Simulation summary

compound, space group, functional, mixing enthalpy with respect to R-3c Ba4IrS6 and R-3c Sr4IrS6 [meV/atom]
BaSr3IrS6, R-3c, r²SCAN, 29.52
Ba2Sr2IrS6, R32, r²SCAN, 14.70